Calculations on RbSb$_5$S$_8$ (Cm) with an optimally tuned hybrid (PBE-based, with a spin-orbit correction) yield an offset of the lowest direct gap above the band gap, calculated with the optimally tuned hybrid of 0.04 eV.
With HSE06+D3, we obtain for Ca$_2$TeCl$_2$ (R$\bar{3}$m) an atomic volume of 28 Å3/atom.